Simulation summary

We ran HSE06-D3(BJ)//r²SCAN+rVV10 on MoCl5 adsorbed on a full inhibitor layer of butylphosphonic acid (bound by BuPO3H2 + OH* → PC4H10O3* + H2O; 3.4 per nm²) on amorphous SiO2 with 4.1 OH per nm² (1.45 nm² cell) (remark: not checked against measurements; one patch of a glass that a learned potential made; the slab has a lower form) and found that its energy of molecular adsorption, with negative values meaning bound is -0.90 eV. We ran optB88-vdW//r²SCAN+rVV10 on H2 adsorbed on a full inhibitor layer of bis(dimethylamino)dimethylsilane (bound by SiMe2(NMe2)2 + H* → SiC4H12N* + C2H7N; 2.0 per nm²) on β-Si3N4(0001) with 6.0 OH and 6.0 NH per nm² (1.50 nm² cell) (remark: r2SCAN+rVV10 missed its lab check on layers' densities and losses; the slab has a lower form) and found that its energy of molecular adsorption, with negative values meaning bound is -0.06 eV. We ran rev-vdW-DF2//r²SCAN+rVV10 on MoO2Cl2 adsorbed on a full inhibitor layer of acetylacetone (enol) (bound by Hacac → C5H7O2* + ½ H2; 3.3 per nm²) on bare Mo(110) (1.54 nm² cell) (remark: not checked against measurements; the adsorbed precursor is ionized, so this holds only at about one per cell) and found that its energy of molecular adsorption, with negative values meaning bound is -0.66 eV. We ran rev-vdW-DF2//r²SCAN+rVV10 on MoCl5 adsorbed on a full inhibitor layer of butylamine (bound by BuNH2 → C4H10N* + ½ H2; 6.1 per nm²), less one molecule per cell, on clean tungsten (110) surface (A = 1.48 nm² per cell) (remark: not checked against measurements; it binds more strongly between the inhibitors; the adsorbed precursor is ionized, so this holds only at about one per cell) and found that its energy of molecular adsorption, with negative values meaning bound is -1.47 eV. We ran r²SCAN+rVV10 on butanethiol adsorbed on clean copper (110) surface (A = 1.08 nm² per cell) and found that its energy of molecular adsorption, with negative values meaning bound is -1.38 eV. We ran rev-vdW-DF2//r²SCAN+rVV10 on W(CO)6 adsorbed on a full inhibitor layer of (dimethylamino)trimethylsilane (bound by SiMe3(NMe2) + H* → SiC3H9* + C2H7N; 2.7 per nm²) on amorphous Al2O3 with 7.2 OH per 100 Å² of surface (A = 1.11 nm² per cell) (remark: not checked against measurements; one patch of a glass that a learned potential made; the slab has a lower form) and found that its energy of molecular adsorption, with negative values meaning bound is -0.54 eV. When tricarbonyl(1,3-cyclohexadiene)ruthenium adsorbed on a full inhibitor layer of (dimethylamino)trimethylsilane (bound by SiMe3(NMe2) → SiC5H14N* + ½ H2; 1.9 per nm²), less one molecule per cell, on bare Ru(0001) (1.57 nm² cell) is calculated with optB88-vdW//r²SCAN+rVV10 (remark: not checked against measurements; the inhibitors move aside, over an unknown barrier), the energy of molecular adsorption, with negative values meaning bound is -3.37 eV. When WF6 adsorbed on a full inhibitor layer of acetic acid (bound by AcOH → C2H3O2* + ½ H2; 5.6 per nm²), less one molecule per cell, on clean TiN(100) surface (A = 1.78 nm² per cell) is calculated with optB88-vdW//r²SCAN+rVV10 (remark: not checked against measurements), the energy of molecular adsorption, with negative values meaning bound is -2.28 eV. When tricarbonyl(cycloheptatriene)molybdenum adsorbed on amorphous TiO2 with 4.1 OH per 100 Å² of surface (A = 1.46 nm² per cell) is calculated with ωB97M-V//r²SCAN+rVV10 (remark: not checked against measurements; one patch of a glass that a learned potential made), the energy of molecular adsorption, with negative values meaning bound is -1.10 eV. When MoO2Cl2 adsorbed on a full inhibitor layer of butanal (bound by butanal + H* → C4H9O*; 3.0 per nm²) on hydroxylated monoclinic ZrO2(-111), with 4.5 bridging OH per nm² (1.33 nm² cell) is calculated with HSE06-D3(BJ)//r²SCAN+rVV10 (remark: not checked against measurements; it binds more strongly between the inhibitors), the energy of molecular adsorption, with negative values meaning bound is -1.44 eV. When H2O adsorbed on a full inhibitor layer of (dimethylamino)trimethylsilane (bound by SiMe3(NMe2) + H* → SiC3H9* + C2H7N; 2.5 per nm²) on amorphous HfO2 with 6.7 OH per 100 Å² of surface (A = 1.19 nm² per cell) is calculated with ωB97M-V//r²SCAN+rVV10 (remark: r2SCAN+rVV10 missed its lab check on layers' densities and losses; one patch of a glass that a learned potential made), the energy of molecular adsorption, with negative values meaning bound is -1.02 eV.